reaction Al(CH3CH(CH2)CH3)Cl* → Al(CH3CH(CH2)CH3)* + Cl* on Al/Cu-terminated θ-CuAl2(101) / r2SCAN+rVV10//rev-vdW-DF2 (remark: this method puts whole depositions too far uphill) / ΔE_rxn (species adsorbed separately): -0.17 eV
Al3O3N in the amorphous state, reaction Al-N + HCl → Al-Cl + H-N of one molecule with one Al-N bond, mean over 3 typical bonds / rev-vdW-DF2 on r2SCAN+rVV10 geometries (remark: the same calculation in r2SCAN+rVV10 missed its lab check on reaction energies; a learned potential made the glass; the search is unsure in glasses with a metal; many such bonds gave no path; at some sites the attacked bond doesn't fully break; at some sites it includes a lasting rearrangement of the glass) / ΔE_r with respect to the isolated gas molecule and the empty glass host (exothermic if < 0): 2.32 eV
the reaction SiI3CH2CHCH2* → CH2CHCH2* + SiI3* on Ni/Si-terminated NiSi(010) (axes b < a < c) / RPBE//rev-vdW-DF2 (remark: not checked against measurements; an adsorbate has partly split) / ΔE_rxn (species adsorbed separately): -0.43 eV
the reaction Cu(CF3C(O)CC(CF3)O)(cod)* → Cu(cod)* + CF3C(O)CC(CF3)O* on Cu(111), cod: 1,5-cyclooctadiene / optB88-vdW//rev-vdW-DF2 (remark: this method puts whole depositions too far uphill) / ΔE_rxn (species adsorbed separately): 0.04 eV
loss of Cl from SiH2Cl2* giving SiH2Cl* + Cl* on Si-terminated MnP-type RhSi(011), axes b < a < c, pre-dosed with 12.6 Si per nm², 1.58 nm² cell / RPBE//rev-vdW-DF2 (remark: not checked against measurements; the surface itself rearranges; the search may have missed a lower arrangement of the layer) / ΔE_rxn (species adsorbed separately): -0.76 eV
SiH3CH3* → SiH2CH3* + H* reaction on CO-precovered (6.2 CO/nm²) RuSi(110) of CsCl type with Ru/Si termination, 0.97 nm² cell / RPBE//rev-vdW-DF2 (remark: not checked against measurements; it may split as it lands) / ΔE_rxn (species adsorbed separately): -0.23 eV
Ge(111):Br with one Br per top Ge, etch step (*Ge)3GeBr + NH3(g) → (*Ge)3Ge(NH2) + HBr(g) (NH3 replacing Br), 1.25 nm² cell / HSE06-D3(BJ)//r2SCAN+rVV10 with a ωB97M-V cluster correction (remark: not checked against measurements; other bonds change too) / energy of reaction between the separated reactants and the separated products: 0.82 eV / E(adsorbed products) − E(separated reactants): 0.55 eV / desorption energy (E_des) of the gas-phase product: 0.27 eV
the reaction cyclo[C(O)CH2CH2CCHCH2CH2CH]* + O* → cyclo[C(O)CCH2CH2CHCCH2CH2]* + OH* on Pt(111) / r2SCAN+rVV10//rev-vdW-DF2 (remark: not checked against measurements) / ΔE_rxn (species adsorbed separately): -0.09 eV
the reaction CH3OH* + Cl* → CH3O* + HCl* on Mo(321) precovered with 7.2 Cl per nm², 1.11 nm² cell / RPBE//rev-vdW-DF2 (remark: not checked against measurements) / ΔE_rxn (species adsorbed separately): 0.63 eV
reaction AlH2(N(CH3)2)* → AlH(N(CH3)2)* + H* on Al/Cu-terminated η2-CuAl(001) (axes b < c < a) / r2SCAN+rVV10//rev-vdW-DF2 (remark: this method puts whole depositions too far uphill) / ΔE_rxn (species adsorbed separately): 0.35 eV
Si(110), with one H on each top Si atom, etch step (*Si)(*SiH)2Si(OH) + OH(g) → Si-O-Si, with the radical bridging the two atoms whose bond has parted (OH• breaking the Si-Si chain bond), 1.25 nm² cell / rev-vdW-DF2//r2SCAN+rVV10 (remark: not checked against measurements) / reaction energy from the separated reactants to the product: -2.18 eV
the reaction Ni(CH2CHCH2)* → Ni(CH2CHCH)* + H* on Al/Ni-terminated NiAl(110) precovered with 6.4 Al(CH3) per nm², 0.94 nm² cell / optB88-vdW//rev-vdW-DF2 (remark: this method puts whole depositions too far uphill; the layer rearranges into a higher form than its reference, and a lower one may exist; an adsorbed state may be short-lived) / ΔE_rxn (species adsorbed separately): 0.90 eV
H loss from cyclo[C(CCH2)CHCHCHCH]* to the surface, giving cyclo[C(CCH2)CCHCHCH]* + H*, on Co/Si-terminated CoSi2(110) / RPBE//rev-vdW-DF2 (remark: not checked against measurements) / ΔE_rxn (species adsorbed separately): -0.20 eV
AlCl* dissociation to Al* and Cl* on the Rh(100) surface / r2SCAN+rVV10//rev-vdW-DF2 (remark: this method puts whole depositions too far uphill) / ΔE_rxn (species adsorbed separately): -0.02 eV
the reaction HfH(cyclo[CCHCHCHCH])Cp(NH)Cl* → HfH(cyclo[CCHCHCHCH])CpCl* + NH* on Hf/N-terminated HfN(100) / optB88-vdW//rev-vdW-DF2 (remark: this method puts whole depositions too far uphill) / ΔE_rxn (species adsorbed separately): 1.35 eV
the reaction MoCl4* + SiCl3* → MoCl3* + SiCl4* on Si-terminated Mo5Si3(110) / optB88-vdW//rev-vdW-DF2 (remark: this method puts whole depositions too far uphill; a bond is so stretched that an adsorbate may be little more than its pieces) / ΔE_rxn (species adsorbed separately): 0.16 eV
LaAlO3 in the amorphous state, reaction Al-O + H2 → Al-H + H-O of one molecule with one Al-O bond, at one 1.76 Å bond picked for a low transition state, with the attacked Al bonded to 4 O, and the leaving O to 1 Al and 3 La at angles of 84°, 123° and 131° to the bond / r2SCAN on r2SCAN+rVV10 geometries (remark: the same calculation in r2SCAN+rVV10 missed its lab check on reaction energies; a learned potential made the glass; other bonds change too; the search is unsure in glasses with a metal; the attacked bond doesn't fully break) / ΔE_r with respect to the isolated gas molecule and the empty glass host (exothermic if < 0): 0.44 eV
dissociation step *SiClOCH(CH3)2 → *CH3CH(CH3)O + *SiCl on the (0001) facet of Ti5Si3 terminated by both Si and Ti / RPBE//rev-vdW-DF2 (remark: not checked against measurements; the program warned about an electronic state) / ΔE_rxn (species adsorbed separately): -0.32 eV
otherwise clean AlN(10-10), reaction H2O(g) + C2H5* → OH* + C2H6(g) (exchange with a surface group; the molecule's H atom bonds to the surface group's C atom, and the rest of the molecule stays on the surface) at a surface Al atom, a neighbouring N bears H, 1.23 nm² cell / ωB97M-V//r2SCAN+rVV10 (remark: not checked against measurements) / E(separated products) − E(separated reactants): -1.21 eV
step H2O* → OH* + H* on hfac-precovered Ru(0001) (1.3 hfac/nm²), 1.59 nm² cell, hfac: hexafluoroacetylacetonate / RPBE//rev-vdW-DF2 (remark: not checked against measurements) / ΔE_rxn (species adsorbed separately): 0.01 eV
monolayer-H-covered 4H-SiC(000-1), one H per top-layer C atom, etch step (*Si)3CH + Br(g) → (*Si)3C• + HBr(g) (Br• taking H), 0.98 nm² cell / r2SCAN+rVV10 (remark: not checked against measurements; on the hexagonally stacked one of this polytype's two terraces; without the halogen atom's spin-orbit coupling) / energy of reaction between the separated reactants and the separated products: 0.37 eV
silicon-rich hydrogenated amorphous silicon nitride (SiN:H) with 13% H (modelled as Si52N56H16), reaction Si-Si + H2 → Si-H + H-Si of one molecule with one Si-Si bond, mean over 3 typical bonds / r2SCAN on r2SCAN+rVV10 geometries (remark: the same calculation in r2SCAN+rVV10 missed its lab check on reaction energies; the glass is a bond-switching model) / ΔE_r with respect to the isolated gas molecule and the empty glass host (exothermic if < 0): 0.25 eV
reaction Hf(MeCp)* → Hf(cyclo[C(CH2)CHCHCHCH])* + H* on Si-terminated HfSi(210) (axes b < c < a) / RPBE//rev-vdW-DF2 (remark: this method puts whole depositions too far uphill) / ΔE_rxn (species adsorbed separately): 0.21 eV
reaction Ti(N(CH3)2)2Cl2* + Si* → Ti(N(CH3)2)2Cl* + SiCl* on Si/Ti-terminated C54-TiSi2(131) (axes a < b < c) / optB88-vdW//rev-vdW-DF2 (remark: this method puts whole depositions too far uphill) / ΔE_rxn (species adsorbed separately): 0.08 eV